ZrGe2 [Fddd, #70] by r2SCAN meta-GGA -> bulk modulus B_0 119 GPa
PdNbTa [P4/nmm, #129] by r2SCAN meta-GGA -> bulk modulus B_0 201 GPa
CrMn3Se6 [R-3, #148] by r2SCAN meta-GGA -> bulk modulus B_0 51 GPa
Ni9CoLa2 [Immm, #71] by r2SCAN meta-GGA -> bulk modulus B_0 144 GPa
MnBeO2 [P3_121, #152] by r²SCAN+U -> bulk modulus B_0 170 GPa
CrCuF8 [I4/m, #87] by r²SCAN+D4 -> bulk modulus B_0 19 GPa
VCr2Mn2CuS8 [Imm2, #44] by r2SCAN meta-GGA -> bulk modulus B_0 89 GPa
hexagonal BaCl2 by r²SCAN+rVV10 -> bulk modulus B_0 40 GPa; vs observed: BaCl2 (Pnma): bulk modulus = 47.2 GPa
MnW2Ti [F-43m, #216] by r2SCAN meta-GGA -> bulk modulus B_0 178 GPa
Co4Mn2SiAs [P4/mmm, #123] by r2SCAN meta-GGA -> bulk modulus B_0 219 GPa
Be3CoO [P-4m2, #115], non-spin-polarized by r2SCAN meta-GGA -> bulk modulus B_0 172 GPa
IrGa2O6 [P321, #150] by r2SCAN meta-GGA -> bulk modulus B_0 204 GPa
ZnCu2O3 [F222, #22] by r²SCAN+U -> bulk modulus B_0 149 GPa
GaO [P4_2/m, #84] by r²SCAN+rVV10 -> bulk modulus B_0 90 GPa
Mo3Mn8In [P-4m2] by r2SCAN meta-GGA -> bulk modulus B_0 104 GPa
TaZrN3 [Pnma, #62] by r2SCAN meta-GGA -> bulk modulus B_0 284 GPa
Nb5FeO14 [C2/m, #12] by r2SCAN meta-GGA -> bulk modulus B_0 149 GPa
BiCrTb3Nd3Te [P-6, #174] by GGA-PBEsol -> bulk modulus B_0 54 GPa
CuMn3Ba2Ge4 [P4/nmm, #129] by r2SCAN meta-GGA -> bulk modulus B_0 60 GPa
Ba4LiB3N6 [Im-3m, #229] by r2SCAN meta-GGA -> bulk modulus B_0 68 GPa
CrMo2BO6 [Pnma] by r²SCAN+U -> bulk modulus B_0 195 GPa
MgCu7O8 [P-1, #2] by r²SCAN+U+rVV10 -> bulk modulus B_0 138 GPa
MnBeF6 [Cc, #9] by r²SCAN+U -> bulk modulus B_0 23 GPa
Cu2P2O7 [P-1, #2] by r²SCAN+rVV10 -> bulk modulus B_0 79 GPa